| compound | symmetry | case | theory | remark | result |
|---|---|---|---|---|---|
| MgCrF$_{6}$ | R-3, rhombohedral | - | PBEsol | - | DOS within ~0.4 eV of E$_{F}$ 0.503 states/eV per atom; near-E$_{F}$ spin polarization 100 %; highest spin magnetic moment among all atomic sites 1.698 μ_B |
| L12 TaRh$_{3}$ | - | Al on the Rh site (AlRh), Al doping level: 3.7% | PBEsol | - | DOS within ~0.4 eV of E$_{F}$ 0.548 states/eV per atom |
| AuSb2S2 | P-1 | - | HSE06 | - | DOS within ~0.4 eV of E$_{F}$ 0.178 states/eV per atom |
| YFeSi | P4/nmm | La substituting for Y, 1 in 8 | BLYP | - | DOS within ~0.4 eV of E$_{F}$ 0.846 states/eV per atom |
| NbCu4 | I4/m | - | PBEsol | - | DOS within ~0.4 eV of E$_{F}$ 0.592 states/eV per atom |
| W$_{2}$TiMoSe$_{8}$ | Pmm2, orthorhombic | Bi on the Se site (BiSe) (next to 1 Mo and 2 W), 1 of 16 replaced | rev-vdW-DF2 | - | DOS within ~0.4 eV of E$_{F}$ 0.481 states/eV per atom |
| Mo2C | I4/mcm | - | PBEsol | - | DOS within ~0.4 eV of E$_{F}$ 0.613 states/eV per atom |
| TaRu3B | Pm-3m | W substituting for Ta, 1 in 8 | LDA | - | DOS within ~0.4 eV of E$_{F}$ 0.329 states/eV per atom |
| Sr3Pd7Al2 | R-3m | - | PBEsol | - | DOS within ~0.4 eV of E$_{F}$ 0.380 states/eV per atom; VRH shear modulus G 41.56 GPa; VRH-averaged elastic modulus E 109.0 GPa; single-crystal elastic constant C11 156.2 GPa; single-crystal elastic constant C12 65.01 GPa; single-crystal elastic constant C13 63.56 GPa |
| SrPd4Bi2 | I4/mcm | Au substituting for Pd, 12.5% Au | r²SCAN+SOC | - | DOS within ~0.4 eV of E$_{F}$ 0.485 states/eV per atom |
| TaW$_{2}$Mo$_{3}$ | P4/mmm, tetragonal | neutral W vacancy (VW), supercell of 24 atoms | SG4 | - | DOS within ~0.4 eV of E$_{F}$ 0.681 states/eV per atom |
| Sc$_{3}$P$_{2}$ | Pnma, orthorhombic | As on the P site (AsP) (7-fold site), 1 of 16 replaced | r2SCAN | - | DOS within ~0.4 eV of E$_{F}$ 0.678 states/eV per atom |
| TaMoCo$_{5}$Pt | Amm2, orthorhombic | - | BEEF-vdW | - | DOS within ~0.4 eV of E$_{F}$ 0.874 states/eV per atom; near-E$_{F}$ spin polarization -12.30 %; highest spin magnetic moment among all atomic sites 0.611 μ_B |
| BaPtGa$_{3}$ | I4mm, tetragonal | neutral antisite Ga on the Pt sublattice (GaPt), supercell of 25 atoms | PBEsol | - | DOS within ~0.4 eV of E$_{F}$ 0.470 states/eV per atom |
| Ag6Zn6Sn | C2/m | - | WC | - | DOS within ~0.4 eV of E$_{F}$ 0.276 states/eV per atom |
| Au$_{8}$Sn | I4/mmm, tetragonal | - | r2SCAN | - | DOS within ~0.4 eV of E$_{F}$ 0.304 states/eV per atom |
| MnCo$_{2}$CuN | P2/m, monoclinic | Ag on the Cu site (AgCu), 1 of 6 replaced | PBEsol | - | DOS within ~0.4 eV of E$_{F}$ 0.924 states/eV per atom; near-E$_{F}$ spin polarization -23.77 %; total magnetization of the cell 25.67 μ_B; highest spin magnetic moment among all atomic sites 2.301 μ_B |
| Hf2ZnC | P63/mmc | P substituting for C, 1 in 8 | HSE06 | - | DOS within ~0.4 eV of E$_{F}$ 0.419 states/eV per atom |
| Ru$_{2}$Ni$_{5}$Ge$_{2}$Si$_{2}$ | P3m1, trigonal | Pt on the Ni site (PtNi) (next to 1 Ge, 3 Ni, 6 Ru and 4 Si), 1 of 15 replaced | HISS | - | DOS within ~0.4 eV of E$_{F}$ 0.268 states/eV per atom |
| ZrAuGaSn | Pmmm, orthorhombic | neutral Au vacancy (VAu), supercell of 32 atoms | HSE06 | - | DOS within ~0.4 eV of E$_{F}$ 0.365 states/eV per atom |
| D019 WCo$_{3}$ | - | - | HSE06 | - | DOS within ~0.4 eV of E$_{F}$ 0.357 states/eV per atom; near-E$_{F}$ spin polarization 12.43 %; highest spin magnetic moment among all atomic sites 1.109 μ_B |
| HfNb5C4 | P-1 | - | r²SCAN+SOC | - | DOS within ~0.4 eV of E$_{F}$ 0.407 states/eV per atom |
| Ni$_{6}$InSn | P-6m2, hexagonal | neutral Ni vacancy (VNi) (site 2 of 2), supercell of 24 atoms | r2SCAN | - | DOS within ~0.4 eV of E$_{F}$ 1.028 states/eV per atom |
| Ti3InN2 | P63/mmc | neutral Ti vacancy (6-fold site), 48-atom cell | r2SCAN | - | DOS within ~0.4 eV of E$_{F}$ 0.492 states/eV per atom |
| Ca$_{4}$Cu$_{3}$Zn | Pmm2, orthorhombic | neutral interstitial C atom (C$_{\mathrm{i}}$), supercell of 32 atoms | rev-vdW-DF2 | - | DOS within ~0.4 eV of E$_{F}$ 0.580 states/eV per atom |
| 4Hb-tantalum disulphide | P6$_{3}$/mmc, hexagonal | Rh on the Ta site (RhTa) (site 1 of 2), 1 of 12 replaced | r²SCAN+SOC | - | DOS within ~0.4 eV of E$_{F}$ 0.465 states/eV per atom |
| Ru2CoNi3Al6 | P3m1 | - | HISS | - | DOS within ~0.4 eV of E$_{F}$ 0.339 states/eV per atom |
| perovskite LiNiH$_{3}$ | - | - | r2SCAN | - | DOS within ~0.4 eV of E$_{F}$ 0.157 states/eV per atom |
| AuAg$_{2}$S$_{2}$ | I4/mmm, tetragonal | Se on the S site (SeS), 1 of 10 replaced | r²SCAN+D3(BJ) | - | DOS within ~0.4 eV of E$_{F}$ 0.216 states/eV per atom |
| Y2CoPdC | P4/mmm | Zn substituting for Pd, 1 in 6 | PBEsol | - | DOS within ~0.4 eV of E$_{F}$ 0.483 states/eV per atom |
| Ti$_{5}$Ru$_{6}$Al | Immm, orthorhombic | - | HISS | doubtful: the average over energy may be far from the value at the Fermi level itself, and can even change the other way | DOS within ~0.4 eV of E$_{F}$ 0.231 states/eV per atom |
| Y$_{8}$Ge$_{5}$Te | I-4, tetragonal | - | HSE12 | - | DOS within ~0.4 eV of E$_{F}$ 0.585 states/eV per atom |